{"compound": "CaAu₈Al₂", "space_group": "No. 12", "method": "r²SCAN", "plasma energy ħω_p [eV]": 5.12, "RMS Fermi velocity [×10⁵ m/s]": 8.45, "ρ·λ [×10⁻¹⁶ Ω m²]": 16.8, "minimum unscreened plasma frequency [eV]": 3.85, "Drude plasma energy (maximum over directions) [eV]": 6.37, "product of resistivity and electron mean free path along the most favourable axis [×10⁻¹⁶ Ω m²]": 11.6}
{"compound": "CaY2Au4In", "space_group": "R-3m", "method": "r²SCAN", "Fermi-level density of states [per eV per atom]": 0.43}
{"compound": "Y3Pt5Cu2", "space_group": "P4/mbm", "method": "r²SCAN", "V/N [Å³/atom]": 17.9}
{"compound": "BiTa₃O₉", "space_group": "No. 11", "method": "r²SCAN", "number of electrons in occupied 2p states per O atom": 4.9, "barycentre of the filled part of the O 2p band referenced to the valence band edge E_v [eV]": -2.56}
{"compound": "GaPTeSe₃", "space_group": "No. 1", "method": "r²SCAN+rVV10", "G [GPa]": 14.8, "elastic modulus (E) [GPa]": 36.8, "Poisson ratio": 0.24, "calculated density [g/cm3]": 4.67, "bulk modulus B [GPa]": 22.0, "A^U": 3.5}
{"compound": "GaTa₂V₂Se₈", "space_group": "No. 44", "method": "r²SCAN", "G [GPa]": 38.8, "elastic modulus (E) [GPa]": 95.8, "Poisson ratio": 0.23, "calculated density [g/cm3]": 6.80, "bulk modulus B [GPa]": 60.0, "A^U": 0.18}
{"compound": "AuSe₆Br₂", "space_group": "No. 2", "method": "r²SCAN+rVV10 shifted to the HSE06 gap", "refractive index at 589 nm for light polarized at 26° to a": 2.49, "n at 589 nm along the indicatrix axis 28° from the crystallographic c axis": 2.98, "refractive index at 589 nm in a direction 40° from the b axis": 3.29}
{"compound": "Ba₃AuAl₄", "space_group": "No. 59", "method": "r²SCAN", "Fermi-level density of states [per eV per atom]": 0.36}
{"compound": "Sc₄IrPt₂", "space_group": "No. 166", "method": "r²SCAN", "Fermi-level DOS including spin-orbit effects [per eV per atom]": 0.35, "cohesive energy with SOC [eV/atom]": 5.83}
{"compound": "IBrCl", "space_group": "No. 1", "method": "r²SCAN+rVV10", "closest I–Cl contact distance [Å]": 2.41, "closest I–Br contact distance [Å]": 2.60}
{"compound": "Ti₃Co₂Cu", "space_group": "No. 123", "method": "r²SCAN", "saturation magnetization [T]": 0.14, "spin polarisation at the Fermi level [%]": 39}
{"compound": "YScMn₂Ge₂C", "space_group": "No. 8", "method": "r²SCAN", "elastic stiffness C11 [GPa]": 180, "elastic stiffness C12 [GPa]": 62.9, "elastic stiffness C13 [GPa]": 39.8, "elastic stiffness C22 [GPa]": 159, "elastic stiffness C23 [GPa]": 90.0, "elastic stiffness C33 [GPa]": 166}
{"compound": "Ti₆In₂O", "space_group": "No. 225", "method": "r²SCAN", "bulk modulus [GPa]": 136}
{"compound": "Tl₃MnCr₃Se₈", "space_group": "No. 166", "method": "r²SCAN", "V/N [Å³/atom]": 24.6}
{"compound": "AgPaCl6", "space_group": "C2/m", "method": "r²SCAN+rVV10 shifted to the HSE06 gap", "direct absorption edge (α = 1 μm⁻¹) [eV]": 3.26, "calculated absorption onset relative to the band gap [eV]": 0.29, "direct absorption edge (α = 10 μm⁻¹) [eV]": 3.32, "589 nm absorption coefficient due to k-conserving transitions [per μm]": 0.00, "ideal solar conversion efficiency of a 0.5 micron thick PV cell without phonon-assisted absorption [%]": 2.5}
{"compound": "Mn₅Rh₆Ga", "space_group": "No. 71", "method": "r²SCAN", "formation energy from the elements [eV/atom]": -0.51}
{"compound": "Ce2O(PO4)2", "space_group": "Cmce", "method": "r²SCAN", "closest P–O contact distance [Å]": 1.52, "closest Ce–O contact distance [Å]": 2.07}
{"compound": "Sr₃CaRhO₆", "space_group": "No. 167", "method": "r²SCAN", "m_h (∥ ab) [mₑ]": 3.2, "m_h* along c [mₑ]": 3.0}
{"compound": "Ni₃S", "space_group": "No. 12", "method": "r²SCAN", "G [GPa]": 50.6, "elastic modulus (E) [GPa]": 137, "Poisson ratio": 0.35, "calculated density [g/cm3]": 7.38, "bulk modulus B [GPa]": 150, "A^U": 0.62}
{"compound": "LuScIn", "space_group": "No. 194", "method": "r²SCAN", "magnitude of C_Q(Sc) [MHz]": 10.2, "max. NQR freq. (Sc) [MHz]": 2.19, "zz component of the In electric-field-gradient tensor in its principal axis system [×10²¹ V/m²]": 3.99, "η of the EFG at In": 0.00, "magnitude of C_Q(In) [MHz]": 74.5, "max. NQR freq. (In) [MHz]": 12.4}
{"compound": "Mg3Pd3Al", "space_group": "R-3m", "method": "r²SCAN", "maximum ρλ over the transport axes [×10⁻¹⁶ Ω m²]": 12.7}
{"compound": "Sc₂MgCu", "space_group": "No. 123", "method": "r²SCAN", "orbital-resolved DOS at E_F for Sc 3d (eV⁻¹ per Sc atom)": 0.84, "orbital-resolved DOS at E_F for Cu 3d (eV⁻¹ per Cu atom)": 0.12}
{"compound": "HfRh₄", "space_group": "No. 87", "method": "r²SCAN", "Im ε_inter at ħω = 0.5 eV": 115, "Im ε_inter at ħω = 0.75 eV": 99, "Im ε_inter at ħω = 1 eV": 67, "Im ε_inter at ħω = 1.25 eV": 55, "Im ε_inter at ħω = 1.5 eV": 60, "Im ε_inter at ħω = 2 eV": 42}
{"compound": "YCuGa", "space_group": "No. 187", "method": "r²SCAN", "average QTAIM atomic volume of Y [Å^3]": 15.7, "average QTAIM atomic volume of Cu [Å^3]": 19.6, "average QTAIM atomic volume of Ga [Å^3]": 22.2}